{"compound": "monoclinic HfO2", "system": "nearest-neighbor Ti_Hf–H_i pair, net spin 0 μB at charge -1 and 1 μB at charge -2, in a metastable form at charge -2", "method": "HISS", "remark": "one charge is never the lowest (negative U); the pair isn't bound at some charges; other motions may carry the capture; one vibration describes it poorly; the host also self-traps holes; such barriers missed their lab check, and real ones can be far lower", "Eb (Marcus), hole capture, q = -2 [eV]": 1.50}